DFT results

Formula	System	Method	Remark	Sn–V pair migration energy along [-101] (Rh sites) [eV]	Sn–V pair migration energy along [1-21] (Rh sites) [eV]
diffusion of Sn in the plane of the coincidence interface of Rh(111) with Si-terminated 3C-SiC(111)	4:3 supercell match, relative rotation 30°, with the strain (0.7% and 0.7%) applied to SiC	DFT (PBEsol)	the same calculation in r2SCAN missed its lab check; an idealized interface	1.93	1.93